{"formula": "RbMn2PuI8 (rubidium manganese plutonium iodide)", "sg": "P-3", "xc": "r2SCAN+U", "V_zz at the Rb nucleus [×10²¹ V/m²]": 1.15, "EFG asymmetry parameter η at the Rb site": 0.05, "Rb quadrupolar coupling constant C_Q (absolute value) [MHz]": 3.70, "maximum rubidium nuclear quadrupole resonance (NQR) frequency [MHz]": 1.85, "V_zz at the Mn nucleus [×10²¹ V/m²]": -2.92, "EFG asymmetry parameter η at the Mn site": 0.01}
{"formula": "K3NaF6", "sg": "C2/c", "xc": "r²SCAN", "n-type DOS effective mass [mₑ]": 32, "effective conduction band density of states (300 K) [per cm³]": 4.6e+21, "gap to the next-higher conduction band in the same spin channel [eV]": 0.00, "DOS effective mass m*_DOS (holes) [mₑ]": 29, "effective density of states at the valence band edge at room temperature [per cm³]": 3.9e+21, "E(VB) − E(VB−1) in the spin channel of the valence-band maximum [eV]": 0.00}
{"formula": "Sr2Au4In3Bi", "sg": "P-4m2", "xc": "r²SCAN", "density of states at the Fermi level with spin-orbit coupling [per eV per atom]": 0.44}
{"formula": "BaSr2Ca2F10 (barium strontium calcium fluoride)", "sg": "I4/mmm", "xc": "r²SCAN", "E_hull [meV/atom]": 32, "atomisation energy per atom [eV/atom]": 5.44, "crystal density [g/cm^3]": 4.10}
{"formula": "Pa3Cu2Si4", "sg": "C2/m", "xc": "r²SCAN", "6d orbital population per Pa atom (occupied states)": 3.3, "centre of gravity of the occupied Pa 6d states with respect to the Fermi energy [eV]": -2.87, "5f orbital population per Pa atom (occupied states)": 1.6, "centre of gravity of the occupied Pa 5f states with respect to the Fermi energy [eV]": -1.03, "3d orbital population per Cu atom (occupied states)": 9.6, "centre of gravity of the occupied Cu 3d states with respect to the Fermi energy [eV]": -4.19}
{"formula": "BaVS2O8", "sg": "R-3", "xc": "r2SCAN+U", "5p orbital population per Ba atom (occupied states)": 6.0, "DOS-weighted average of E − E_VBM over occupied Ba 5p states [eV]": -13.29, "3d orbital population per V atom (occupied states)": 3.4, "DOS-weighted average of E − E_VBM over occupied V 3d states [eV]": -0.70, "3p orbital population per S atom (occupied states)": 1.2, "DOS-weighted average of E − E_VBM over occupied S 3p states [eV]": -9.07}
{"formula": "Cs3AsBr6", "sg": "P21/c", "xc": "r2SCAN+rVV10", "mean atomic volume [A^3/atom]": 40.1}
{"formula": "Cr-Mn-Al compound CrMnAl", "sg": "I4mm", "xc": "r²SCAN", "d ln M/d ln V": 1.16, "bulk modulus [GPa]": 85.1}
{"formula": "Ag2NpBr5", "sg": "P1", "xc": "r2SCAN+rVV10", "mean atomic volume [A^3/atom]": 29.5}
{"formula": "Ti-Co compound Ti2Co", "sg": "Cmcm", "xc": "r²SCAN", "plasma frequency [eV]": 3.21, "Fermi velocity v_F (rms) [×10⁵ m/s]": 2.65, "ρ_0 × λ [×10⁻¹⁶ Ω m²]": 14.2, "minimum plasma frequency [eV]": 2.26, "highest plasma frequency ω_p in any direction [eV]": 3.61, "product of resistivity and electron mean free path along the most favourable axis [×10⁻¹⁶ Ω m²]": 11.1}
{"formula": "Hf-Zr-Cu compound Hf2ZrCu9", "sg": "R-3m", "xc": "r²SCAN", "V_zz at the Hf nucleus [×10²¹ V/m²]": -1.80, "EFG asymmetry parameter η at the Hf site": 0.00, "Hf quadrupolar coupling constant C_Q (absolute value) [MHz]": 146, "maximum hafnium nuclear quadrupole resonance (NQR) frequency [MHz]": 31.4, "V_zz at the Zr nucleus [×10²¹ V/m²]": 1.72, "EFG asymmetry parameter η at the Zr site": 0.00}
{"formula": "La-Pd-Au-In compound La2PdAu3In4", "sg": "P-4m2", "xc": "r²SCAN", "ε_2^inter(3 eV)": 11, "ε_2^inter(5 eV)": 6.2}
{"formula": "Cs2AgTaS4 (cesium silver tantalum sulfide)", "sg": "Fddd", "xc": "r2SCAN+rVV10", "m_h* along a [mₑ]": 0.89, "b-axis hole effective mass [mₑ]": 3.6, "hole effective mass along the c axis [mₑ]": 36}
{"formula": "Ho3Cu4Ge4", "sg": "Immm", "xc": "r²SCAN", "real part of the dielectric constant at a wavelength of 633 nm": 6.3, "imaginary part of the dielectric function at 633 nm": 18}
{"formula": "C12H10CoN8", "sg": "P-1", "xc": "r2SCAN+rVV10", "calculated smallest direct band-gap energy E_g,dir [eV]": 1.35}
{"formula": "Ca2SiF8", "sg": "C2/m", "xc": "r²SCAN", "Pugh's ratio B/G": 3.21, "longitudinal wave speed c_L [km s⁻¹]": 5.86, "S-wave velocity V_S [km s⁻¹]": 2.75, "Debye-averaged speed of sound [km s⁻¹]": 3.09, "θ_Debye [K]": 400, "κ_ph,min [W/m-K]": 1.2}
{"formula": "Na3Tl3VBr8 (sodium thallium vanadium bromide)", "sg": "R-3m", "xc": "r2SCAN+U+rVV10 shifted to the HSE06 gap", "direct absorption edge (α = 1 μm⁻¹) [eV]": 4.46, "calculated excess of the optical onset over the energy gap [eV]": 1.51, "direct absorption edge (α = 10 μm⁻¹) [eV]": 4.86, "589 nm absorption coefficient due to k-conserving transitions [per μm]": 0.00, "ideal solar conversion efficiency of a 0.5 micron thick PV cell without phonon-assisted absorption [%]": 0.8}
{"formula": "Pd7AgGe2", "sg": "I4/mmm", "xc": "r²SCAN", "ΔH_f [eV/atom]": -0.33}
{"formula": "KLaPuCl6 (potassium lanthanum plutonium chloride)", "sg": "P-31c", "xc": "r2SCAN+U", "E_hull [meV/atom]": 51, "crystal density [g/cm^3]": 3.40}
{"formula": "CsRb3Br4", "sg": "Cmmm", "xc": "HSE06", "calculated smallest direct band-gap energy E_g,dir [eV]": 5.50, "calculated band gap including spin-orbit coupling [eV]": 5.32, "calculated lowest direct bandgap including spin-orbit interaction [eV]": 5.32}
{"formula": "Ca2YPaN4 (calcium yttrium protactinium nitride)", "sg": "P2/m", "xc": "HSE06", "calculated smallest direct band-gap energy E_g,dir [eV]": 2.35, "calculated band gap including spin-orbit coupling [eV]": 2.13, "calculated lowest direct bandgap including spin-orbit interaction [eV]": 2.22}
{"formula": "Ag7As (silver arsenide)", "sg": "Fm-3m", "xc": "r²SCAN", "ε_2^inter(0.5 eV)": 53, "ε_2^inter(0.75 eV)": 72, "ε_2^inter(1 eV)": 53, "ε_2^inter(1.25 eV)": 34, "ε_2^inter(1.5 eV)": 24, "ε_2^inter(2 eV)": 12}
{"formula": "Cu7GaAl4", "sg": "P-1", "xc": "r²SCAN", "copper 3d density of states at the Fermi energy per eV per copper atom": 0.062, "gallium 4s density of states at the Fermi energy per eV per gallium atom": 0.041, "gallium 4p density of states at the Fermi energy per eV per gallium atom": 0.31, "aluminum 3p density of states at the Fermi energy per eV per aluminum atom": 0.21}
{"formula": "Ca2MnGaS5 (calcium manganese gallium sulfide)", "sg": "Cmc2_1", "xc": "r²SCAN", "mean Mn spin magnetic moment including the spin polarization it induces [Bohr magnetons]": 4}